{"formula": "cubic HfC (hafnium(IV) carbide)", "sg": "Fm-3m", "case": "vacancy-assisted Zn migration, on C's site, paired with a vacancy of C", "xc": "RPBE on r2SCAN geometries", "remark": "not checked against measurements", "Eb(solute–vacancy), with Eb > 0 for attraction [eV]": 0.12}
{"formula": "hexagonal TiB2 (titanium diboride)", "sg": "P6/mmm", "case": "vacancy-assisted K migration, on Ti's site, paired with a vacancy of Ti", "xc": "DFT (r2SCAN)", "remark": "not checked against measurements; may not be converged with the cell's size", "Eb(solute–vacancy), with Eb > 0 for attraction [eV]": -0.20}
{"formula": "hexagonal TaN (tantalum(III) nitride)", "sg": "P-62m", "case": "vacancy-assisted Mn migration, on Ta's site, paired with a vacancy of Ta", "xc": "optB86b-vdW on r2SCAN geometries", "remark": "not checked against measurements; may not be converged with the cell's size", "Eb(solute–vacancy), with Eb > 0 for attraction [eV]": -0.32}
{"formula": "hexagonal MoP (molybdenum monophosphide)", "sg": "P-6m2", "case": "vacancy-assisted Sn migration, on P's site, paired with a vacancy of P", "xc": "optB86b-vdW on r2SCAN geometries", "remark": "not checked against measurements", "Eb(solute–vacancy), with Eb > 0 for attraction [eV]": 0.08}
{"formula": "cubic RhAl (rhodium aluminide)", "sg": "Pm-3m", "case": "vacancy-assisted Co migration, on Rh's site, paired with a vacancy of Rh", "xc": "PBEsol on r2SCAN geometries", "remark": "not checked against measurements", "Eb(solute–vacancy), with Eb > 0 for attraction [eV]": 0.07}
{"formula": "TaB2", "sg": "P6/mmm", "case": "Ti migration by the vacancy mechanism, on Ta's site, paired with a vacancy of Ta", "xc": "RPBE on r2SCAN geometries", "remark": "not checked against measurements", "Eb(solute–vacancy), with Eb > 0 for attraction [eV]": -0.02}
{"formula": "cubic NbC (niobium(IV) carbide)", "sg": "Fm-3m", "case": "vacancy-assisted Pt migration, on Nb's site, paired with a vacancy of Nb", "xc": "DFT (r2SCAN)", "remark": "not checked against measurements", "Eb(solute–vacancy), with Eb > 0 for attraction [eV]": 0.39}
{"formula": "hexagonal Pd2Si (dipalladium silicide)", "sg": "P-62m", "case": "vacancy-assisted Ru migration, on Pd's site, paired with a vacancy of Pd", "xc": "RPBE on r2SCAN geometries", "remark": "not checked against measurements", "Eb(solute–vacancy), with Eb > 0 for attraction [eV]": 0.10}
{"formula": "Ru2Al3", "sg": "I4/mmm", "case": "Re migration by the vacancy mechanism, on Ru's site, paired with a vacancy of Ru", "xc": "optB86b-vdW on r2SCAN geometries", "remark": "not checked against measurements", "Eb(solute–vacancy), with Eb > 0 for attraction [eV]": 0.32}
{"formula": "hexagonal V2AlC (vanadium aluminium carbide)", "sg": "P63/mmc", "case": "vacancy-assisted K migration, on Al's site, paired with a vacancy of Al", "xc": "PBEsol on r2SCAN geometries", "remark": "not checked against measurements", "Eb(solute–vacancy), with Eb > 0 for attraction [eV]": 0.93}
{"formula": "tetragonal Ti2CN", "sg": "I41/amd", "case": "vacancy-mediated Be diffusion on the Ti sublattice, an ordered alloy", "xc": "PBEsol on r2SCAN geometries", "remark": "not checked against measurements", "Eb(solute–vacancy), with Eb > 0 for attraction [eV]": -0.01}
{"formula": "cubic TiN (titanium(III) nitride)", "sg": "Fm-3m", "case": "vacancy-assisted K migration, on Ti's site, paired with a vacancy of Ti", "xc": "RPBE on r2SCAN geometries", "remark": "not checked against measurements", "Eb(solute–vacancy), with Eb > 0 for attraction [eV]": 0.02}
{"formula": "orthorhombic RhSi (rhodium monosilicide)", "sg": "Pnma", "case": "vacancy-assisted Ag migration, on Si's site, paired with a vacancy of Si, axes b < a < c", "xc": "RPBE on r2SCAN geometries", "remark": "not checked against measurements", "Eb(solute–vacancy), with Eb > 0 for attraction [eV]": 0.49}
{"formula": "orthorhombic TiSi2 (titanium disilicide)", "sg": "Cmcm", "case": "vacancy-assisted Ir migration, on Ti's site, paired with a vacancy of Ti, axes a < c < b", "xc": "RPBE on r2SCAN geometries", "remark": "not checked against measurements", "Eb(solute–vacancy), with Eb > 0 for attraction [eV]": 0.16}
{"formula": "NbSi2", "sg": "P6222", "case": "In migration by the vacancy mechanism, on Si's site, paired with a vacancy of Si", "xc": "PBEsol on r2SCAN geometries", "remark": "not checked against measurements", "Eb(solute–vacancy), with Eb > 0 for attraction [eV]": 0.27}
{"formula": "orthorhombic ZrSi2 (zirconium disilicide)", "sg": "Cmcm", "case": "vacancy-assisted Sb migration, on Si's site, paired with a vacancy of Si, axes c < a < b", "xc": "RPBE on r2SCAN geometries", "remark": "not checked against measurements", "Eb(solute–vacancy), with Eb > 0 for attraction [eV]": 0.20}